| compound | symmetry | system | functional | remark | result |
|---|---|---|---|---|---|
| monoclinic hafnia | - | Ta_Hf, charge 0, spin 1/2, about C1 symmetry, nucleus: O with 1 Ta at 2.15 Å and 3 Hf at 2.15 to 2.24 Å, 2.15 Å from the atom with the most spin | r2SCAN on HSE06 geometries | in a test radical the isotropic part was over 25% off the all-electron value | ¹⁷O isotropic hyperfine coupling constant -2.62 MHz; ¹⁷O anisotropic hfi parameter (A∥ − a)/2 -3.65 MHz |
| Ru(0001) (clean surface) | - | surface Ru atom (bonded to 9 Ru, and to O and C of the adsorbate; level with the adsorbate-free surface's top heavy atom) beside reacted RuCpEt(CO)2 (split into C8H10ORu (on Ru) and CO (on Ru)), adsorbed at a surface density of 0.99 × 10¹⁴ per cm² | RPBE ΔSCF on r2SCAN+rVV10 geometries | its lab check passed, but had no case like this; other products may be lower | Ru 3d5/2 binding energy (referenced to the Fermi level, calibrated to one measured line) 279.76 eV; XPS chemical shift of Ru 3d5/2 from the substrate component -0.23 eV |
| bare Mo(110) | - | reaction MoO2Cl2 → MoO2Cl2* (between the inhibitors) at a full inhibitor layer of 1-hexyne (bound by BuCCH → C6H9* + ½ H2; 5.9 per nm²), less one molecule per cell,, 1.54 nm² cell, gas at 10 Pa | transition-state theory on optB88-vdW//r2SCAN+rVV10 | not checked against measurements; from a constrained structure, not a true saddle; the top may be a constrained point on the way into the layer; with estimated vibrations | log10[k(400 °C)/s⁻¹] for the adsorbed precursor state reacting 8.1 |
| bare, unpassivated (100) TiN | - | O atom (bonded to C and Hf, and to Ti of the surface; one of 4 alike) of intact adsorbed Hf(OMe)4, adsorbed at a surface density of 0.86 × 10¹⁴ per cm² | r2SCAN on r2SCAN+rVV10 geometries | the hole is probably overscreened in this small cell | Bader atomic charge q(O) in the core-hole final state, hole charge counted -0.76 e; adsorbate Bader electron gain in the core-hole state (overstates charge transfer) 0.61 |
| amorphous In-Ga-Zn oxide (In:Ga:Zn = 2:1:1) | - | O atom (bonded to 2 In, 1 Ga and 1 Zn; 3.72 Å from the defect) at an O vacancy (charge +2; the missing O was bonded to 3 In and 1 Zn; nearest metals In at 2.2 Å, In at 2.2 Å, In at 2.4 Å, Zn at 2.9 Å and In at 3.6 Å) | r2SCAN | not checked against measurements; a learned potential made the glass; includes a lasting rearrangement of the glass; without the cell's charged background, about 0.2 eV higher per unit of positive charge; with the core hole its sign may differ | initial-state O 1s core-level binding energy shift relative to the O average in the defect-free film 0.69 eV; change in the atom's initial-state O 1s binding energy on introducing the defect 0.09 eV |
| atomic O adsorbed on Ir(111) precovered with 1.9 (MeCp) per nm² | - | slab cell with a surface area of 1.61 nm² | RPBE//rev-vdW-DF2 | the same calculation in rev-vdW-DF2 missed its lab check on clean surfaces | reaction energy of formation from gaseous H₂O and gaseous H₂ 0.95 eV |
| a-Al₂O₃ with an OH site density of 7.2 sites/nm² | - | reaction O-H* + HfCl4 → O-HfCl3* + HCl at a full inhibitor layer of bis(dimethylamino)dimethylsilane (bound by SiMe2(NMe2)2 + H* → SiC4H12N* + C2H7N; 1.8 per nm²), less one molecule per cell,, 1.11 nm² supercell, gas pressure 10 Pa | transition-state theory on rev-vdW-DF2//r2SCAN+rVV10 | not checked against measurements; one patch of a glass that a learned potential made; the slab has a lower form; with estimated vibrations | Arrhenius Ea of the reaction from the adsorbed state at 250 °C 0.93 eV; log10[k(250 °C)/s⁻¹] for the adsorbed precursor state reacting 4.1; log10(k_−1/s⁻¹) for the reverse step at 250 °C 11.7; log10 of the reaction probability at 250 °C 0.0 |
| amorphous InGaZnO₄ with a low mass density of 5.24 g cm⁻³ | - | O atom (bonded to 1 In, 1 Ga and 1 Zn at 1.83 to 2.05 Å) (the higher in coupling of 2 such), defect-free, melt-quenched sample 7 | r2SCAN | such values missed their lab check; a learned potential made the glass | ¹⁷O quadrupolar coupling constant C_Q 4.79 MHz; electric-field-gradient (EFG) asymmetry η 0.62 |
| reaction TiCpCl3(g) + 2 SiCl4(g) + 8 H2(g) → TiSi2(s) + 5/2 C2H4(g) + 11 HCl(g) | - | - | CCSD(T) with measured sublimation enthalpies and rev-vdW-DF2's formation energy of the solid | - | ΔH_rxn(298 K) 8.53 eV |
| rhodium silicide (RhSi) | Pnma, #62 | substitutional N (N_Si) in the off-centre configuration | r2SCAN | - | point-defect relaxation volume from a 192-site supercell calculation -1.7 Å³; separation between the defect atom and its nearest Si neighbour 1.87 Å; distance of the N defect atom from the centre of its site 0.89 Å; Bader charge on the N point-defect atom -1.67 e |
| monoclinic As2Se3 | P21/c | Na on As's site, on the 4e site with 3 Se neighbours at a mean 2.42 Å | HSE06 | a further charge may be stable | upper limit of the stable charge-state range 2 e; lowest charge state that is stable -2 e |
| NiAl(110) slab with one C atom substituted at the Al site 4.2 Å below its Al/Ni-terminated surface | - | structural relaxation displaces carbon from the site | rev-vdW-DF2 | metastable, as a structure with a displaced host atom lies lower | height of C relative to the top atomic plane of the clean surface -3.44 Å; C off-centering distance 1.08 Å; minimum C–Ni interatomic distance 1.87 Å; minimum C–Al interatomic distance 2.10 Å; net charge on carbon (Bader partitioning) -0.98 e; largest shift in a host atom's position 0.30 Å |
| amorphous SiO₂ after drying, with exposed, strained Si and a free OH coverage of 1.4 per nm² | - | reaction PH3 → PH2* + H* (opening one of the surface's Si-O bonds), in-plane cell area 1.45 nm² | ωB97M-V//r2SCAN+rVV10 | not checked against measurements; one patch of a glass that a learned potential made; the slab has a lower form | adsorbed-product state energy with respect to the isolated reactants (with annealing of the surface) -0.77 eV |
| non-polar orthorhombic (Pbcn) HfO2 with Sc on 6.25% of the cation sites, compensating vacancies on 1.56% of the O sites and uncompensated vacancies on 3.12% of the O sites | - | fully relaxed, single Hf₃₀Sc₂O₆₁ SQS | PBEsol | not checked against measurements | pseudocubic lattice parameter, shortest axis 4.918 Å; intermediate pseudo-cubic cell parameter 5.183 Å; largest pseudocubic lattice parameter 5.658 Å |
| amorphous Y₂O₃/amorphous SiO₂ heterostructure | - | O atom (bonded to 2 Si at 1.61 to 1.63 Å with an angle of 121°; 5.8 Å into the amorphous SiO2 from the interface) in a stack | HSE06 | one small model of the interface | net charge on O from ground-state IAO population analysis -0.92 e |
| bixbyite yttria | - | V_O, net spin moment: 0 μB for charge 0, 1 μB for charge -1 | r2SCAN | this method missed its lab check | E(-/0) - E_VBM 4.55 eV; E_CBM - E(-/0) 0.13 eV |
| Ge–Si bond oxidation by aqueous HO₂⁻ in the Ge(OSiH₃)₂(SiH₃)-SiH₃ cluster model of native-oxide-covered SiGe | - | multistep oxidation in 1 M etchant with 3 extra explicit solvent waters | LC-ωPBE-D3(BJ)/SMD//B3LYP-D4 | this method missed its lab check; no saddle was found, so a constrained structure stands in for it | free energy of the second transition state (Ge–Si bond breaking) relative to the isolated reactants at 25 °C 19.2 kJ mol⁻¹ |
| the aqueous cleavage of the Si-Si bond of Si(SiH3)(OH)2-SiH3 (a cluster model of silicon) by acid hydrolysis with H3O⁺ | - | 3 further explicit waters, etchant at 1 mol/L, direct path with no adduct | DLPNO-CCSD(T)/CBS//B3LYP-D4 plus ωB97M-V/SMD solvation | this method missed its lab check; probably too high, as the hydronium must stay beside the bond | ΔG‡ at 25 °C (maximum rise in G from the reactants or any prior minimum) 150.5 kJ mol⁻¹; lg(k/s⁻¹) per bond from Eyring theory at 25 °C and c(etchant) = 1 mol/L -13.6 |
| BaNi₂Al₉ | P6/mmm, #191 | structure optimized with r2SCAN | LAK | - | vF (Fermi-surface average) 6.37 ×10⁵ m/s |
| product adduct of the vapor-phase abstraction step TaI₅ + H → TaI₄ + HI | - | doublet spin state | ωB97X-D3(BJ) | - | entropy minus the summed entropies of the isolated reactants, all at 1 bar and 298 K -77.6 J/(mol K); net charge of the first reactant fragment from Hirshfeld population analysis -0.08 e; excess of spin-up over spin-down electrons on the first reactant's atoms 1.00 |
| the gas-phase reaction Mo(CO)5(NCMe) → Mo(CO)5 + MeCN | - | NCMe: acetonitrile | PBE0-D3(BJ) | - | reactant Mo-N distance to the leaving group 2.179 Å; total Mayer-Wiberg bond order to the leaving ligand 0.38; relaxed bond stiffness (inverse compliance) of the bond being cleaved 124 N/m; net charge on the dissociating ligand in the undissociated reactant from Bader analysis -0.03 e; electronic dissociation energy to unrelaxed fragments 136 kJ mol⁻¹ |
| Sb substituting for one Si atom at a depth of 3.0 Å in Si-terminated NiSi₂(111) | - | - | rev-vdW-DF2 | - | height of Sb relative to the top atomic plane of the clean surface -2.92 Å; Sb off-centering distance 0.12 Å; minimum Sb–Ni interatomic distance 2.48 Å; minimum Sb–Si interatomic distance 2.82 Å; net charge on antimony (Bader partitioning) 0.35 e; largest shift in a host atom's position 0.29 Å |
| Al₂Y | Fd3̄m, #227 | stoichiometric composition | r2SCAN + transition-state theory with r2SCAN vibrations | this method missed its lab check on diffusion in compounds; a lower path may exist | Ea of the formula-unit net-transport diffusivity (not tracer) at 300 °C 2.67 eV; log10 of the mass-transport (not tracer) diffusion coefficient of whole formula units in cm²/s at 100 °C -36.8; log10 of the mass-transport (not tracer) diffusion coefficient of whole formula units in cm²/s at 300 °C -24.1; log10 of the mass-transport (not tracer) diffusion coefficient of whole formula units in cm²/s at 400 °C -20.6; pre-exponential factor of the net-transport (non-tracer) diffusion coefficient of whole formula units 0.2 cm²/s; activation volume for net-transport (non-tracer) diffusion of whole formula units 0.77 atomic volumes |
| Lu₈Te | P6̄2m, #189 | structure optimized with r2SCAN | r2SCAN | - | vF (Fermi-surface average) 3.30 ×10⁵ m/s |